Experimentally, CdS (P63mc) has a hole mass of 0.8 m_e (density-of-states), a shear modulus of 15 GPa (hexagonal, 293 K, polycrystal average from single-crystal data), a Young's modulus of 45 GPa, a C11 of 83.1 GPa (single crystal, 298 K) and a C12 of 54 GPa (greenockite, single crystal, 298 K). wurtzite CdS in No. 186 was studied in GGA-PBEsol, where its hole eff. mass (directional harmonic avg.) equals 0.317 m_e, its GH equals 17.32 GPa, its polycrystalline Young's modulus (Hill) equals 47.52 GPa, its C11 equals 86.05 GPa and its C12 equals 52.72 GPa.
Within PBE+D3, zinc-blende BN (+2% biaxial strain in the (110) plane) is found to have a hole eff. mass (directional harmonic avg.) of 0.541 m_e, an E_strained − E_unstrained of 13.98 meV per atom and a mean in-plane stress σ∥ (positive = tensile) of 18.71 GPa.
Within PBE+D3, B1 BaS (+1% biaxial strain in the (001) plane, other dimensions held) is found to have a hole eff. mass (directional harmonic avg.) of 0.563 m_e, an E_strained − E_unstrained of 2.213 meV per atom and a mean in-plane stress σ∥ (positive = tensile) of 1.047 GPa.
Measurements on unstrained InP (F-43m) find a hole mass of 0.56 m_e (300 K). ZB InP (+0.75% biaxial strain in the (001) plane) was studied in GGA-PBEsol, where its hole eff. mass (directional harmonic avg.) equals 0.101 m_e, its E_strained − E_unstrained equals 0.757 meV per atom and its mean in-plane stress σ∥ (positive = tensile) equals 0.652 GPa.
Within GGA-PBEsol, antifluorite Na₂Te (at 2 GPa) is found to have a hole eff. mass (directional harmonic avg.) of 0.607 m_e, a GH of 11.83 GPa, a polycrystalline Young's modulus (Hill) of 31.15 GPa, a C11 of 42.24 GPa and a C12 of 21.47 GPa.
Experiment gives unstrained CdTe (zincblende, F-43m) a hole mass of 0.66 m_e (77 K). zinc-blende CdTe in No. 216 (+2.4% biaxial strain in the (001) plane) was studied in GGA-PBE, where its hole eff. mass (directional harmonic avg.) equals 0.111 m_e, its E_strained − E_unstrained equals 4.591 meV per atom and its mean in-plane stress σ∥ (positive = tensile) equals 0.828 GPa.
rock-salt CsBr was studied in DFT-LDA (remark: doubtful), where its hole eff. mass (directional harmonic avg.) equals 1.368 m_e.
In experiments on unstrained SiC (3C, F-43m), the hole mass is 0.45 m_e. 3C-SiC in No. 216 (+2% biaxial strain in the (110) plane) was studied in DFT-LDA, where its hole eff. mass (directional harmonic avg.) equals 0.505 m_e.